According to r2SCAN+rVV10, CsLi2TeCl [I4mm] has a per-atom electron population of the occupied Cs(5p) states of 6.0, a normalized first moment of the occupied Cs 5p projected density of states about the VBM of -8.37 eV, a per-atom electron population of the occupied Te(5s) states of 1.8, a normalized first moment of the occupied Te 5s projected density of states about the VBM of -9.36 eV, a per-atom electron population of the occupied Te(5p) states of 5.4 and a normalized first moment of the occupied Te 5p projected density of states about the VBM of -0.76 eV.

According to DFT (r2SCAN), Hf8C5N3 [R-3m, No. 166] has a per-atom electron population of the occupied Hf(5d) states of 2.5, an EF-referenced center of mass of the occupied Hf 5d partial DOS of -4.29 eV, a per-atom electron population of the occupied C(2p) states of 3.4, an EF-referenced center of mass of the occupied C 2p partial DOS of -3.65 eV, a per-atom electron population of the occupied N(2p) states of 4.2 and an EF-referenced center of mass of the occupied N 2p partial DOS of -5.12 eV.

According to DFT (r2SCAN), Y2Rh3Si5 [C2/c, No. 15] has a per-atom electron population of the occupied Y(4d) states of 2.2, an EF-referenced center of mass of the occupied Y 4d partial DOS of -3.04 eV, a per-atom electron population of the occupied Rh(4d) states of 8.4, an EF-referenced center of mass of the occupied Rh 4d partial DOS of -3.62 eV, a per-atom electron population of the occupied Si(3p) states of 2.8 and an EF-referenced center of mass of the occupied Si 3p partial DOS of -4.15 eV.

At the DFT (r2SCAN) level, Tl3Cr2PaS6 [C2/m, No. 12] shows a per-atom electron population of the occupied Pa(5f) states of 1.7, an EF-referenced center of mass of the occupied Pa 5f partial DOS of -2.68 eV, a per-atom electron population of the occupied S(3p) states of 4.5 and an EF-referenced center of mass of the occupied S 3p partial DOS of -3.96 eV.

At the r2SCAN+rVV10 level, K2Cu2USe4 [C2/m] shows a per-atom electron population of the occupied K(3p) states of 6.0, a normalized first moment of the occupied K 3p projected density of states about the VBM of -14.68 eV, a per-atom electron population of the occupied Cu(3d) states of 9.8, a normalized first moment of the occupied Cu 3d projected density of states about the VBM of -2.38 eV, a per-atom electron population of the occupied U(6d) states of 2.5 and a per-atom electron population of the occupied U(5f) states of 2.9.

According to r2SCAN+rVV10, C14H10CoN8O2 [C2/m, No. 12] has a per-atom electron population of the occupied Co(3d) states of 7.2, a normalized first moment of the occupied Co 3d projected density of states about the VBM of -1.90 eV, a per-atom electron population of the occupied C(2p) states of 2.4, a normalized first moment of the occupied C 2p projected density of states about the VBM of -5.62 eV, a per-atom electron population of the occupied O(2p) states of 4.5 and a normalized first moment of the occupied O 2p projected density of states about the VBM of -3.83 eV.

At the r2SCAN+rVV10 level, BaPbSn2Se4 [P2/m, No. 10] shows a per-atom electron population of the occupied Ba(5p) states of 6.0, a normalized first moment of the occupied Ba 5p projected density of states about the VBM of -13.00 eV, a per-atom electron population of the occupied Pb(6s) states of 1.9, a normalized first moment of the occupied Pb 6s projected density of states about the VBM of -7.94 eV, a per-atom electron population of the occupied Pb(6p) states of 1.7 and a per-atom electron population of the occupied Sn(5s) states of 1.9.

According to r2SCAN+U, Cu3Co4O12 [Im-3] has a per-atom electron population of the occupied Cu(3d) states of 9.0, an EF-referenced center of mass of the occupied Cu 3d partial DOS of -3.41 eV, a per-atom electron population of the occupied Co(3d) states of 7.0, an EF-referenced center of mass of the occupied Co 3d partial DOS of -3.29 eV, a per-atom electron population of the occupied O(2p) states of 4.9 and an EF-referenced center of mass of the occupied O 2p partial DOS of -3.84 eV.

According to r2SCAN+U+rVV10, KCdCoCl5 [C2/c] has a per-atom electron population of the occupied K(3p) states of 6.0, a normalized first moment of the occupied K 3p projected density of states about the VBM of -11.43 eV, a per-atom electron population of the occupied Cd(4d) states of 10, a normalized first moment of the occupied Cd 4d projected density of states about the VBM of -6.73 eV, a per-atom electron population of the occupied Co(3d) states of 7.2 and a normalized first moment of the occupied Co 3d projected density of states about the VBM of -2.75 eV.

At the DFT (r2SCAN) level, Sc4Co4Ge7 [I4/mmm] shows a per-atom electron population of the occupied Sc(3d) states of 2.0, an EF-referenced center of mass of the occupied Sc 3d partial DOS of -2.05 eV, a per-atom electron population of the occupied Co(3d) states of 8.0, an EF-referenced center of mass of the occupied Co 3d partial DOS of -1.92 eV, a per-atom electron population of the occupied Ge(4s) states of 1.4 and an EF-referenced center of mass of the occupied Ge 4s partial DOS of -8.98 eV.

At the DFT (r2SCAN) level, NH4CsCl2 [I41/amd, No. 141] shows a per-atom electron population of the occupied Cs(5p) states of 6.0, a normalized first moment of the occupied Cs 5p projected density of states about the VBM of -5.86 eV, a per-atom electron population of the occupied N(2p) states of 4.2, a normalized first moment of the occupied N 2p projected density of states about the VBM of -7.57 eV, a per-atom electron population of the occupied H(1s) states of 0.4 and a normalized first moment of the occupied H 1s projected density of states about the VBM of -7.56 eV.

At the DFT (r2SCAN) level, Y2Pt6Ga [C2/m] shows a per-atom electron population of the occupied Ga(4p) states of 2.3 and an EF-referenced center of mass of the occupied Ga 4p partial DOS of -4.24 eV.

According to DFT (r2SCAN), Ba2TlPb [P21/m] has a per-atom electron population of the occupied Ba(5p) states of 6.0, a normalized first moment of the occupied Ba 5p projected density of states about the VBM of -14.11 eV, a per-atom electron population of the occupied Tl(6s) states of 1.7, a normalized first moment of the occupied Tl 6s projected density of states about the VBM of -6.08 eV, a per-atom electron population of the occupied Tl(6p) states of 2.6 and a normalized first moment of the occupied Tl 6p projected density of states about the VBM of -1.15 eV.

At the r2SCAN+U level, BaMn(PO4)F2 [P21/c] shows a per-atom electron population of the occupied Ba(5p) states of 6.0, a normalized first moment of the occupied Ba 5p projected density of states about the VBM of -10.60 eV, a per-atom electron population of the occupied Mn(3d) states of 4.8, a normalized first moment of the occupied Mn 3d projected density of states about the VBM of -3.63 eV, a per-atom electron population of the occupied P(3p) states of 1.0 and a normalized first moment of the occupied P 3p projected density of states about the VBM of -5.40 eV.

According to DFT (r2SCAN), LaGaSi2 [P-3m1, No. 164] has a per-atom electron population of the occupied La(5d) states of 2.2, an EF-referenced center of mass of the occupied La 5d partial DOS of -2.59 eV, a per-atom electron population of the occupied La(4f) states of 0.2, an EF-referenced center of mass of the occupied La 4f partial DOS of -1.59 eV, a per-atom electron population of the occupied Ga(4s) states of 1.0 and an EF-referenced center of mass of the occupied Ga 4s partial DOS of -7.35 eV.

At the r2SCAN+rVV10 level, C8H6ClN3O2S4 [P-1] shows a per-atom electron population of the occupied C(2p) states of 2.5, a normalized first moment of the occupied C 2p projected density of states about the VBM of -5.49 eV, a per-atom electron population of the occupied H(1s) states of 0.6, a normalized first moment of the occupied H 1s projected density of states about the VBM of -5.32 eV, a per-atom electron population of the occupied O(2p) states of 4.7 and a normalized first moment of the occupied O 2p projected density of states about the VBM of -3.46 eV.

According to DFT (r2SCAN), Ag15AuIn4 [P4/mmm, No. 123] has a per-atom electron population of the occupied Ag(4d) states of 9.8, an EF-referenced center of mass of the occupied Ag 4d partial DOS of -5.03 eV, a per-atom electron population of the occupied Au(5d) states of 9.8, an EF-referenced center of mass of the occupied Au 5d partial DOS of -4.27 eV, a per-atom electron population of the occupied In(5s) states of 1.4 and an EF-referenced center of mass of the occupied In 5s partial DOS of -5.96 eV.

At the DFT (r2SCAN) level, Na2PdNpO6 [R-3, No. 148] shows a per-atom electron population of the occupied Pd(4d) states of 7.8, a normalized first moment of the occupied Pd 4d projected density of states about the VBM of -3.78 eV, a per-atom electron population of the occupied Np(6d) states of 1.7, a normalized first moment of the occupied Np 6d projected density of states about the VBM of -3.59 eV, a per-atom electron population of the occupied Np(5f) states of 3.7 and a normalized first moment of the occupied Np 5f projected density of states about the VBM of -1.63 eV.

At the r2SCAN+rVV10 level, Y3MgC3 [Pmma, No. 51] shows a per-atom electron population of the occupied Y(4d) states of 2.0, an EF-referenced center of mass of the occupied Y 4d partial DOS of -2.46 eV, a per-atom electron population of the occupied C(2p) states of 3.2 and an EF-referenced center of mass of the occupied C 2p partial DOS of -3.54 eV.

According to r2SCAN+rVV10, C12H22Co5O14 [P-1, No. 2] has a per-atom electron population of the occupied O(2p) states of 4.9 and a normalized first moment of the occupied O 2p projected density of states about the VBM of -5.21 eV.

At the r2SCAN+rVV10 level, NaBaYCl6 [P-31c, No. 163] shows a per-atom electron population of the occupied Ba(5p) states of 6.0, a normalized first moment of the occupied Ba 5p projected density of states about the VBM of -10.31 eV, a per-atom electron population of the occupied Y(4d) states of 1.6, a per-atom electron population of the occupied Cl(3p) states of 5.6 and a normalized first moment of the occupied Cl 3p projected density of states about the VBM of -0.91 eV.

According to DFT (r2SCAN), HfZrTiNi3PdAs4 [Pm, No. 6] has a per-atom electron population of the occupied As(4p) states of 3.8 and an EF-referenced center of mass of the occupied As 4p partial DOS of -4.44 eV.

According to DFT (r2SCAN), manganese ditelluride (MnTe2) [Pnnm, No. 58] has a per-atom electron population of the occupied Mn(3d) states of 5.4, an EF-referenced center of mass of the occupied Mn 3d partial DOS of -3.75 eV, a per-atom electron population of the occupied Te(5s) states of 1.9, an EF-referenced center of mass of the occupied Te 5s partial DOS of -11.88 eV, a per-atom electron population of the occupied Te(5p) states of 4.5 and an EF-referenced center of mass of the occupied Te 5p partial DOS of -3.50 eV.

At the DFT (r2SCAN) level, enargite-type copper selenophosphate shows a per-atom electron population of the occupied Cu(3d) states of 9.8, a normalized first moment of the occupied Cu 3d projected density of states about the VBM of -2.33 eV, a per-atom electron population of the occupied P(3p) states of 3.0, a per-atom electron population of the occupied Se(4p) states of 4.6 and a normalized first moment of the occupied Se 4p projected density of states about the VBM of -4.17 eV.